Computed values

1. GdPtGe2 (Immm): r²SCAN states at the Fermi level 0.27 per eV per atom
2. Cs3Cm(PO4)2 (P-3m1): r²SCAN field gradient Vzz (P) -1.97 ×10²¹ V/m², field gradient's asymmetry (P) 0.00
3. Ba2MgZn (P4/mmm): r²SCAN width of hyperbolic range 0.00 eV, mean interband ε2 from 800 to 2500 nm 22
4. Ra2LaAg5S6 (C2/m): r²SCAN+rVV10 nearest neighbours (Ag–S) 2.41 Å, nearest neighbours (La–S) 2.88 Å, nearest neighbours (Ra–S) 3.26 Å
5. SrAg2GaSn (Imm2): r²SCAN absorption of a small sphere in water (400 to 700 nm) 16 μm²/μm³, absorption of a small sphere in water (700 to 1350 nm) 6.4 μm²/μm³
6. SrYZn4 (P6/mmm): r²SCAN (remark: metallic, and in good metals electrons carry most of the heat) bulk over shear modulus 1.83, longitudinal sound speed 4.08 km/s, transverse sound speed 2.29 km/s, mean sound speed 2.55 km/s, Debye temperature 269 K, minimum lattice thermal conductivity 0.61 W/(m K)
7. Rb3Rh2H9 (P63/mmc): r²SCAN hole mass (along c) 29 m_e
8. DyCr6Ge6 (Amm2): r²SCAN shear modulus 80.1 GPa, Young's modulus 182 GPa, Poisson ratio 0.14, density 7.37 g/cm³, hydrostatic bulk modulus 78.9 GPa, universal anisotropy index 0.26
9. Ge2V2O7 (C2/c): r²SCAN+U electron mass (along b) 5.5 m_e, electron mass (at 23° from the normal to the ab plane) 6.7 m_e, electron mass (at 23° from a) 44 m_e
10. LaCm3(PO4)4 (Cm): r²SCAN effective density of valence states at 300 K 2.5e+21 per cm³, distance to the next valence band of its spin 0.00 eV, distance to the valence top of the other spin 0.01 eV
11. Na2MgPdH6 (P4/mmm): HSE calculated band gap 0.00 eV
12. Lu2Fe3Si5 (P4/mnc): r²SCAN electrons per atom (filled shells, Lu 5d) 2.6, band centre from the Fermi level (filled shells, Lu 5d) -3.40 eV, electrons per atom (filled shells, Lu 4f) 14, band centre from the Fermi level (filled shells, Lu 4f) -4.62 eV, electrons per atom (filled shells, Fe 3d) 7.1, band centre from the Fermi level (filled shells, Fe 3d) -1.91 eV